Q: What does r2SCAN with HSE06 band edges give for interstitial O in LiTa3O8 (C2/c) (in the growth that favours it most)?
A: The formation energy with Fermi level in mid gap is 2.85 eV.

Q: What does r2SCAN+rVV10 with HSE06 band edges give for Si on Zn's site in Ag2ZnSiTe4 (I-4) (in the growth that favours it most) (remark: further charges may be stable)?
A: The formation energy with Fermi level in mid gap is 1.43 eV.